Computed values

optB88-vdW gives the point defect Ni$_{\mathrm{Nb}}$ (12-fold site) in niobium boride Nb$_{2}$B$_{3}$ (Cmcm) (12.5% Ni) a density of states within about 0.4 eV of the Fermi level of 0.296 states/eV per atom.
OFR2 predicts that the lutetium scandium hafnium nitride LuSc$_{3}$HfN$_{4}$ (Cm) has a density of states within about 0.4 eV of the Fermi level of 0.329 states/eV per atom.
r2SCAN gives the neutral point defect Y$_{\mathrm{In}}$ in In$_{2}$Pd$_{2}$RhSnY$_{3}$ (Cm) (27-atom cell) a density of states within about 0.4 eV of the Fermi level of 0.560 states/eV per atom.
r²SCAN+rVV10 gives the titanium tantalum silicide TiTa$_{2}$Si$_{6}$ (C222) a density of states within about 0.4 eV of the Fermi level of 0.253 states/eV per atom.
GFN1-xTB (tight binding) predicts that ordered NbMoS$_{1.5}$Se$_{2.5}$ (P3m1) (remark: doubtful: it relaxed to a cell whose proportions differ from the given one's by over 8%) has a density of states within about 0.4 eV of the Fermi level of 0.584 states/eV per atom.
r2SCAN gives Fe$_{4}$Pt$_{5}$Ni intermetallic (P4/mmm) a density of states within about 0.4 eV of the Fermi level of 0.730 states/eV per atom, a spin polarisation near the Fermi level of -59.25 % and a largest spin moment on one atom of 3.298 μB.
r2SCAN predicts that the scandium gallium arsenide Sc$_{10}$Ga$_{3}$As$_{3}$ (P-62m) (remark: doubtful: the average over energy may be far from the value at the Fermi level itself, and can even change the other way) has a density of states within about 0.4 eV of the Fermi level of 0.632 states/eV per atom.
LDA gives Ni3ZnC (Pm-3m) a density of states within about 0.4 eV of the Fermi level of 0.712 states/eV per atom.
LDA gives the neutral point defect Sn$_{\mathrm{i}}$ in scandium zirconium tin carbide ScZrSnC (P-6m2) (32-atom cell) a density of states within about 0.4 eV of the Fermi level of 0.357 states/eV per atom.
PBEsol gives the point defect P$_{\mathrm{As}}$ (site 2 of 2) in As$_{3}$GeLa$_{6}$S$_{2}$ (P-1) (1 in 9) a density of states within about 0.4 eV of the Fermi level of 0.318 states/eV per atom.
HSE06 gives the scandium palladium telluride ScPd$_{5}$Te (P4/mmm) a density of states within about 0.4 eV of the Fermi level of 0.274 states/eV per atom.
LDA (VWN) gives PtSeTe (P3m1) a density of states within about 0.4 eV of the Fermi level of 0.382 states/eV per atom.
WC predicts that Fe$_{5}$GeSi$_{2}$ (I4/mmm) has a density of states within about 0.4 eV of the Fermi level of 0.660 states/eV per atom, a spin polarisation near the Fermi level of 28.27 % and a largest spin moment on one atom of 2.413 μB.
r2SCAN gives Ta2Nb5Pd (I4/mmm) a density of states within about 0.4 eV of the Fermi level of 0.965 states/eV per atom.
HSE06+D3(BJ) predicts that ordered Mo$_{0.75}$W$_{0.25}$Te$_{2}$ (Pm) has a density of states within about 0.4 eV of the Fermi level of 0.220 states/eV per atom.
HSE06 gives a neutral C vacancy (site 1 of 4) in Zr3Ta4C7 (P-1) (42-atom cell) a density of states within about 0.4 eV of the Fermi level of 0.192 states/eV per atom.